| Compound | Space group | System | Method | Isomeric shift of Sn referred to CaSnO₃ or SnO₂ [mm/s] | Quadrupole splitting (QS) at the Sn site [mm/s] | EFG V_zz (Sn) [×10²¹ V/m²] | tin electric field gradient (EFG) asymmetry parameter |
|---|---|---|---|---|---|---|---|
| Ca₂Cu₂Sn | C2/c | 119Sn Mössbauer resonance | r²SCAN | 1.68 | 0.09 | -1.08 | 0.28 |